Compound & System & Theory & Remark & Result \\
\hline
bare Cu(110) & reaction SiMe3(NMe2) → SiMe3* + NMe2* (SiMe3(NMe2) = (dimethylamino)trimethylsilane), 1.08 nm² cell, gas at 10 Pa & transition-state theory on optB88-vdW//r2SCAN+rVV10 & r2SCAN+rVV10 missed its lab check on sticking probabilities; a lower path may exist; with estimated vibrations & log10 of the rate constant of the reaction from the adsorbed state in s⁻¹ (250 °C) -2.5 \\
a-InGaZnO$_4$ (cooling rate 270 K/ps) & In atom (bonded to 5 O; 2.57 Å from the defect) at interstitial H (charge -1; as H on metal; nearest metals In at 1.8 Å, In at 1.9 Å, In at 2.6 Å, Zn at 3.2 Å and In at 3.6 Å) & DFT-r2SCAN & such values missed their lab check, which had only other elements; a learned potential made the glass; usually not the lowest form at this charge & quadrupole coupling C_Q of ¹¹⁵In -251 MHz; field-gradient asymmetry η 0.68 \\
gaseous InMe3(py)⁺ & doublet, cation of: trimethyl(pyridine)indium & ωB97X-D3(BJ) & - & highest Hirshfeld spin population on one methyl ligand 0.81; Hirshfeld spin population on the pyridine ligand 0.01 \\
aqueous cleavage of the Si-O bond of Si(CH2Cl)(OH)2-OSiH3 (a cluster model of a low-k film or a silane's monolayer) by HF with H3O⁺ & 3 further explicit waters, etchant at 1 mol/L, its parts already together, a second alternative to the lowest path found, associative path & ωB97M-V/SMD//B3LYP-D4 & this method missed its lab check; the vibrations don't confirm a saddle & Gibbs energy barrier at 25 °C (largest rise from the reactants or any minimum reached first) 72.4 kJ/mol \\
non-crystalline In-Zn oxide of metal composition In:Zn = 1:5 & Zn atom (neighbours O at 1.97, 1.98 and 1.98 Å; nearest metal Zn at 2.79 Å; 1.88 Å from the defect) at an O vacancy (charge +1; the missing O was bonded to 4 Zn; nearest metals Zn at 1.9 Å, Zn at 1.9 Å, Zn at 2.0 Å, Zn at 2.1 Å and Zn at 3.5 Å) & DFT-r2SCAN & not checked against measurements; a learned potential made the glass; it may ionize in a larger cell; the isotropic part lacks core polarization; this form is never the stable one in HSE06 & isotropic ⁶⁷Zn hyperfine coupling 172 MHz; principal ⁶⁷Zn hyperfine value (smallest in size) 165 MHz; principal ⁶⁷Zn hyperfine value (middle in size) 166 MHz; principal ⁶⁷Zn hyperfine value (largest in size) 185 MHz \\
isolated neutral Y–Bi atom pair & lowest-lying state found, measured from the free-atom dissociation limit & scalar-relativistic Hartree-Fock & not checked against measurements & interaction energy (0.35 Å apart) 10921.2 eV; interaction energy (0.4 Å apart) 7533.1 eV; interaction energy (0.45 Å apart) 5283.1 eV; interaction energy (0.5 Å apart) 3789.4 eV; interaction energy (0.6 Å apart) 2100.6 eV; interaction energy (0.7 Å apart) 1244.5 eV \\
Si & Cl$_{\mathrm{i}}$ center, Δμ$_i$ = 0 for all elements, relative to the elemental phases & DFT-HSE06 & a lower state may be missing; not checked against measurements & formation energy with Fermi level in mid gap 2.18 eV; most stable charge with Fermi level in mid gap 1 e; formation energy with Fermi level at valence band top (charge +1) 1.61 eV \\
electron-impact ion-pair formation from gas-phase IrF$_3$(NH$_2$) producing IrF$_3$⁻ and NH$_2$⁺ & - & PBE0-D3(BJ)//ωB97X-D3(BJ) & not checked against measurements; a ground state's spin is unsure & thermochemical threshold energy at 0 K 11.45 eV \\